DFT results

crystal  case  method  remark  result
amorphous InGaZnO4 of low density (5.53 g/cm³)  O atom (of a hydroxyl; neighbours Zn at 2.05 Å (which has 4 O), In at 2.12 Å (5 O); H at 0.967 Å; 0.97 Å from the defect) at interstitial H (charge +1; as a hydroxyl; nearest metals In at 2.5 Å, Zn at 2.6 Å, Zn at 2.8 Å, Ga at 2.9 Å and Zn at 3.2 Å)  LAK on r2SCAN geometries  such values missed their lab check; a learned potential made the glass  ¹⁷O quadrupolar coupling constant C_Q -6.50 MHz; ηQ 0.45
gas-phase reaction HfCl4 + Si(OH)(OSiH3)3 → Hf(OH)Cl3 + SiCl(OSiH3)3  second reactant: a molecular model of a lone silanol; surface modeled: silica  ωB97M-V//ωB97X-D3(BJ)  not checked against measurements; the saddle lies below the separated products; another of the model's groups binds in the highest saddle, which may lie too low  298 K activation enthalpy for the singlet channel measured from the separated-reactant asymptote 1.9 kJ mol⁻¹